DFT results

With r²SCAN, we obtain for Ti10FeSb5 [I422, No. 97] a largest atomic moment of 2.51 μB, a magnetisation of 0.00 T, a size of the spin polarisation at Fermi level of 0.00 % and a lead of parallel spins over the best other order of -7 meV per magnetic atom. Calculations on the Mg2Ni2H (110) surface [Cmce, No. 64] (non-spin-polarized) with r²SCAN yield a surface energy of 1.3 J/m2. Calculations on RhVS4 [P4_1, No. 76] with HSE06+D3 yield a net moment of 0.0 μB/atom. With HSE06, we obtain for Lu2ZnS4 [Fd-3m, No. 227] a calculated least direct gap of 1.68 eV. Measurements on Lu2ZnS4 (olivine type, Pnma) find a band gap of 3.7 eV. With the RPA on a second structure type (on r²SCAN's orbitals), we obtain for wurtzite LiBr a relative energy of the zinc-blende form by the RPA of 7 meV per atom and an absolute RPA energy difference from the zinc-blende form of 7 meV per atom. Calculations on K9Co7O16 [P2, No. 3] with r²SCAN+U yield a density of 3.30 g/cm³. Calculations on the NiAs-type CrSe (11-20) surface [P6_3/mmc, No. 194] with r²SCAN+rVV10 yield a work function of 4.4 eV. Calculations on AuNbSbTe4 [C2/m, No. 12] with r²SCAN+rVV10 yield an energy of formation of -0.2 eV/atom. Calculations on Li2Ba4TiTcO6F6 [I4/mmm, No. 139] with r²SCAN+rVV10 yield a largest atomic moment of 1.51 μB, a magnetisation of 0.00 T and a lead of parallel spins over the best other order of -57 meV per magnetic atom. With r²SCAN, we obtain for KTmAgO2 [P3] (remark: 4f moments left out) a net moment of 0.0 μB/atom. Calculations on Sr3Sc3Sb4 [P2/m, No. 10] with r²SCAN yield a volume of 31 Å³/atom. Calculations on the (010) surface of Ti8C3N4 [C2/m] with r²SCAN yield a surface energy of 1.7 J/m2. With r²SCAN+rVV10, we obtain for MnNbS2 [R3m] (remark: the magnetic order is undecided) a largest atomic moment of 3.87 μB, a magnetisation of 0.00 T, a size of the spin polarisation at Fermi level of 0.00 % and a lead of parallel spins over the best other order of -3 meV per magnetic atom. Calculations on Mg2Sc2Se5 [C2/m, No. 12] with r²SCAN+rVV10 yield a volume of 23 Å³/atom. With r²SCAN, we obtain for La2MoO6 [P-3] a net moment of 0.0 μB/atom. With r²SCAN+rVV10, we obtain for Sc2Zr4O8Se2S [P6_3/mmc, No. 194] a net moment of 0.0 μB/atom. Calculations on Ca5Te4Se [I4/m, No. 87] with SCAN yield a volume of 31 Å³/atom. With r²SCAN, we obtain for SrScO [P4/nmm] a density of 2.94 g/cm³, an energy above competing phases of 135 meV/atom, a cohesive energy of 4.90 eV/atom and a states at Fermi level of 0.43 per eV per atom. Calculations on Ta3W4 [C2/m] (no spin) with r²SCAN yield an energy of formation of -0.1 eV/atom. Calculations on the NiAs-type FeSb (11-22) surface with r²SCAN yield a work function of 4.5 eV. With HSE06, we obtain for PtTiS2 [P3m1, No. 156] a calculated least direct gap of 0.43 eV. With r²SCAN, we obtain for the (110) surface of Co2TiGe [Fm-3m] a work function of 4.4 eV. With r²SCAN+U, we obtain for Mg2In2O5 [P1, No. 1] (non-spin-polarized) a volume of 11 Å³/atom. Calculations on Mn2Co3Ge [R-3m, No. 166] with r²SCAN yield a density of 7.73 g/cm³, an energy above competing phases of 91 meV/atom, a cohesive energy of 4.24 eV/atom and a states at Fermi level of 0.63 per eV per atom.